First-principles data

At the derived from the RPA on formation and cohesion (on PBEsol's orbitals) level, trigonal strontium magnesium niobate [No. 164] shows a RPA formation energy per O atom of -5.22 eV.
According to derived from the RPA on formation and cohesion (on PBEsol's orbitals), tetragonal Sr3TiO5 [No. 123] has a RPA formation energy per O atom of -5.75 eV.
According to derived from the RPA on formation and cohesion (on PBEsol's orbitals), CaY2ZrO6 [R3] has a RPA formation energy per O atom of -6.10 eV.
According to derived from the RPA on formation and cohesion (on PBEsol's orbitals), orthorhombic Ba3Ti2O7 [No. 42] has a RPA formation energy per O atom of -5.60 eV.